DFT results

mBEEF gives the neutral Os vacancy ($\mathrm{V_{Os}}$) in Cs$_{2}$OsCl$_{4}$Br$_{2}$ (space group I4/mmm) (calculated in a cell of 36 atoms) a DOS within ~0.4 eV of E$_{F}$ of 0.683 states/eV per atom, a spin polarisation of the electronic states near the Fermi level of 6.51 %, a net spin magnetic moment per cell of 8.008 μ_B and a largest local spin magnetic moment μ$_{spin}$ of 2.035 μ_B.
DFT (PBEsol) gives neutral antisite La on the In sublattice ($\mathrm{La_{In}}$) in LaRhIn (space group P31m) (calculated in a cell of 27 atoms) a DOS within ~0.4 eV of E$_{F}$ of 0.723 states/eV per atom.
DFT (PBEsol) predicts that La$_{2}$Pd$_{2}$In (space group P4/mbm) has a DOS within ~0.4 eV of E$_{F}$ of 0.656 states/eV per atom.
HSEsol gives TiAl$_{2}$ (space group P6$_{3}$/mmc) a DOS within ~0.4 eV of E$_{F}$ of 0.289 states/eV per atom.
DFT (r2SCAN) gives Mg$_{6}$PtGa$_{2}$ (space group P31m) a DOS within ~0.4 eV of E$_{F}$ of 0.331 states/eV per atom.
DFT (r2SCAN) gives ordered FeIn$_{1.5}$Ga$_{0.5}$Se$_{4}$ (space group C2) a DOS within ~0.4 eV of E$_{F}$ of 0.120 states/eV per atom, a spin polarisation of the electronic states near the Fermi level of -97.26 % and a largest local spin magnetic moment μ$_{spin}$ of 3.367 μ_B.
DFT (PBEsol) gives Nb$_{3}$Ag (space group Fm$\bar{3}$m) a DOS within ~0.4 eV of E$_{F}$ of 0.979 states/eV per atom, a G$_{H}$ of 37.34 GPa, a modulus of elasticity (Hill average) of 104.7 GPa, an alloy formation energy referenced to the Im$\bar{3}$m phases of niobium and silver of 257.5 meV/atom, a Poisson's ratio (Voigt–Reuss–Hill average) of 0.402 and a polycrystalline P-wave velocity of 4.960 km/s.
DFT (r2SCAN) predicts that In substituting for Sn in Ta2Fe3Sn (space group P63/mmc) (1 in 6) has a DOS within ~0.4 eV of E$_{F}$ of 0.773 states/eV per atom, a spin polarisation of the electronic states near the Fermi level of 41.82 %, a net spin magnetic moment per cell of 37.79 μ_B and a largest local spin magnetic moment μ$_{spin}$ of 2.353 μ_B.
DFT (PBEsol) predicts that Fe9Se2S6 (space group I4/mmm) has a DOS within ~0.4 eV of E$_{F}$ of 1.007 states/eV per atom, a spin polarisation of the electronic states near the Fermi level of -51.78 % and a largest local spin magnetic moment μ$_{spin}$ of 1.094 μ_B.
DFT (r2SCAN) predicts that a Ru-for-Rh substitution ($\mathrm{Ru_{Rh}}$) in LaRhIn$_{2}$ (space group Cmcm) (1 out of 8) has a DOS within ~0.4 eV of E$_{F}$ of 0.421 states/eV per atom.
HSEsol predicts that an Ir-for-Al substitution ($\mathrm{Ir_{Al}}$) in iron monoaluminide (FeAl) (space group Pm$\bar{3}$m) (1 out of 16) has a DOS within ~0.4 eV of E$_{F}$ of 0.367 states/eV per atom, a spin polarisation of the electronic states near the Fermi level of -33.76 %, a net spin magnetic moment per cell of 38.01 μ_B and a largest local spin magnetic moment μ$_{spin}$ of 2.635 μ_B.
DFT (LDA) gives Cu substituting for Pd (13-fold site) in Pd6Al5 (space group C2/m) (1 in 18) a DOS within ~0.4 eV of E$_{F}$ of 0.374 states/eV per atom.
DFT (r2SCAN) predicts that In substituting for Ag (4-fold site) in Ba2Ag3GaSn4 (space group P-4m2) (1 in 12) has a DOS within ~0.4 eV of E$_{F}$ of 0.360 states/eV per atom.
hybrid DFT (HSE06) predicts that Ni$_{3}$Pd$_{3}$C$_{2}$ (space group C2) has a DOS within ~0.4 eV of E$_{F}$ of 0.332 states/eV per atom and a mixing energy relative to Ni$_{3}$C and Pd$_{3}$C in the R$\bar{3}$c structure of 39.59 meV/atom.
DFT (r2SCAN) gives CaLaN$_{4}$ (space group C2) a DOS within ~0.4 eV of E$_{F}$ of 0.454 states/eV per atom.
r2SCAN-L predicts that a Ge-for-Si substitution ($\mathrm{Ge_{Si}}$) in TaNiSi (space group R$\bar{3}$m) (1 out of 8) has a DOS within ~0.4 eV of E$_{F}$ of 0.542 states/eV per atom.